## ordered Ta0.5Nb0.5C (P-3m1), Cl dopant on a C site (ClC) (next to 4 Nb and 1 Ta), 1 of 16 replaced
DFT-r2SCAN results
density of states within about 0.4 eV of the Fermi level: 0.363 states/eV per atom